Within HSE06 on r2SCAN geometries, an O atom (bonded to 2 In and 1 Ga; 3.17 Å from the defect) at interstitial H (charge -1; as a hydroxyl; nearest metals Ga at 2.5 Å, Ga at 2.5 Å, Zn at 2.6 Å, Zn at 3.0 Å and In at 3.3 Å) in amorphous InGaZnO4 (remark: such values missed their lab check; a learned potential made the glass; it may ionize in a larger cell; metals trap two of the electrons, and in HSE06 such forms are almost never as stable as charge +1; includes a lasting rearrangement of the glass) is found to have a NQCC C_Q for ¹⁷O of 5.90 MHz.